DFT results

Task: estimate the PBEsol result for O at the Σ7 (111) twist grain boundary in fcc Cu (solute concentration per unit boundary area: 0.86 nm⁻²) (remark: the same calculation in r2SCAN missed its lab check).
Answer: segregation energy at the most favorable segregation site, referenced to the lowest-energy bulk Cu site (negative means segregation is favorable) -0.81 eV